Computed values

Mg2CoAl3 (P63/mmc), neutral Mg-on-Co antisite, 36-atom cell, from the pure elements by DFT-PBEsol -> E_form 1.47 eV
trigonal W3SnS7Se (P3m1, No. 156), neutral S vacancy (site 3 of 7), 36-atom cell, μ_i = μ_i(pure element) by r²SCAN+rVV10 (remark: doubtful: the cells may differ in a second way, such as a distortion that only some of them made, so their differences needn't come from the stated change) -> E_form -0.97 eV
tetragonal TiMnPd14 (P4/mmm, No. 123), neutral H interstitial, 32-atom cell, μ_i = μ_i(pure element) by DFT-PBEsol -> E_form -0.19 eV
trigonal Ge5C (P-3m1, No. 164), neutral C self-interstitial, germanium-rich, 36 atoms/cell by DFT (r2SCAN) -> E_form -1.25 eV
tetragonal Ru2CoNi3Al6 (P4mm, No. 99), neutral Ni vacancy (next to 8 Al, 1 Co and 5 Ni), 48-atom cell, μ_i = μ_i(pure element) by DFT (r2SCAN) -> E_form 1.48 eV
orthorhombic Au6Ag5Cu (Immm, No. 71), neutral Cu antisite on the Ag site (site 1 of 3), 36-atom cell, μ_i = μ_i(pure element) by DFT (r2SCAN) -> E_form 0.28 eV
Pd3Cu13 (Amm2), neutral Pd-on-Cu antisite (site 3 of 7), 32-atom cell, Pd-rich by SevenNet-0 (machine-learned potential) -> E_form -0.24 eV
monoclinic Mg2Y2Cu (C2/c, No. 15), neutral Mg vacancy, 30-atom cell, μ_i = μ_i(pure element) by DFT (LDA) (remark: doubtful: it includes the strain energy of another functional's geometry) -> E_form 1.57 eV
hexagonal Cu6InGa (P-6m2, No. 187), neutral Cu vacancy (site 2 of 2), 24-atom cell, μ_i = μ_i(pure element) by hybrid DFT (HSE06) (remark: doubtful: it includes the strain energy of another functional's geometry) -> E_form 0.64 eV
tetragonal ZrTi3Pd12 (P4/mmm, No. 123), neutral Pd vacancy (site 2 of 5), 32-atom cell, μ_i = μ_i(pure element) by DFT (r2SCAN) -> E_form 2.26 eV
orthorhombic Mg14YSn (Amm2, No. 38), neutral Mg vacancy (site 4 of 7), 32-atom cell, μ_i = μ_i(pure element) by TM (remark: doubtful: it includes the strain energy of another functional's geometry) -> E_form 1.17 eV
Sc4NiCu3 (P4/mmm), neutral Ni vacancy, 32-atom cell, from the pure elements by PET-OMat-S (machine-learned potential) -> E_form 1.49 eV
Nb4VSi3 (C2/c), neutral Si vacancy (next to 8 Nb and 2 Si), 32-atom cell, from the pure elements by DFT-PBEsol -> E_form 3.28 eV
tetragonal FeIr6Pt (P4/mmm, No. 123), neutral Fe vacancy, 32-atom cell, μ_i = μ_i(pure element) by rMS-RPBEl (remark: doubtful: it includes the strain energy of another functional's geometry) -> E_form 2.79 eV
Sc5In2AlN8 (P2/m), neutral H interstitial, 32-atom cell, from the pure elements by optB86b-vdW (remark: doubtful: it includes the strain energy of another functional's geometry) -> E_form 1.39 eV
rhombohedral La3Y3ScSe8 (R-3m, No. 166), neutral Sc antisite on the La site, 30-atom cell, μ_i = μ_i(pure element) by DFT-PBEsol -> E_form 1.03 eV